Calculated properties

wurtzite GaN, Cd-Mg pair (Cd<sub>Ga</sub>–Mg<sub>Ga</sub>), charge 0, spin 1, about Cs symmetry, nucleus: Ga with 4 N at 1.90 to 1.95 Å, 3.98 Å from the atom with the most spin, mean of 2 alike by PBEsol on HSE06 geometries (remark: the isotropic part lacks core polarization) -> isotropic ⁶⁹Ga hyperfine coupling a -22.8 MHz, axial ⁶⁹Ga hyperfine coupling b (A∥ = a + 2b) 0.83 MHz